Simulation summary

| formula | space group | case | method | result |
|---|---|---|---|---|
| TaTi₂Si₃ (100) surface | P2/m, #10 | 5.6 Å film | TM | near-Fermi-level density of states (DOS, window half-width ≈ 0.2 eV) 0.853 states/eV per atom |
| PbCd₃SSe₃ | Pmm2, #25 | Sn_Pb, 1 in 4 | DFT-r2SCAN | substitution energy 0.62 eV |
| TaAl | I41/amd | Ge substituting for Al, 1 in 18 | DFT-r2SCAN | substitution energy 0.26 eV |
| Ba2Ru7O18 | P-1 | Sn substituting for Ru (site 4 of 4), 1 in 7 | DFT-PBEsol | near-Fermi-level density of states (DOS, window half-width ≈ 0.4 eV) 0.572 states/eV per atom; spin polarization near the Fermi level -1.87 %; net spin magnetization integrated over the cell 0.723 μ_B; maximum site-projected spin moment 0.455 μ_B |